First-principles data

Crystal & Case & Method & Remark & Interfacial separation (outermost film cations to first electrode plane) [Å] & Interface-plane rumpling on the electrode side [Å] & Bader charge per unit area of the electrode half nearer the interface [e/nm²] & ⟨q$_{Bader}$⟩ of the film's outermost O atoms [e] & max. height of film O above the film's terminating cation layer [Å] \\
\hline
capacitor at V = 0 (film: wurtzite ZnO (0001), both electrodes: TiN (111) with Ti termination) & 8 cation planes thick, rock-salt TiN strained to fit the film, single domain, at the interface that the polarization points toward & r2SCAN+rVV10 & not checked against measurements; an interface reacted; the film reconstructed here & 2.53 & 0.12 & 9.11 & -1.27 & 1.42 \\
Pca2_1 Hf$_{0.5}$Zr$_{0.5}$O$_2$(111) ferroelectric capacitor with Pt(111) electrodes under short-circuit boundary conditions & 6 cation planes thick, ordered alloy, fcc Pt strained to fit the film, abrupt single-domain model, polarization counted from cubic fluorite, with Y in place of all the outermost cations and 1/2 O removed for each outermost cation at its top interface, polarized away from the top interface, at the interface that the polarization points toward & r2SCAN+rVV10 & not checked against measurements & 2.78 & 0.32 & -1.38 & -1.22 & 0.85 \\